Simulation summary

r²SCAN+SOC gives a (100) slab of MgRuGa intermetallic (#38) (6.3 Å film) a work function φ of 4.33 eV.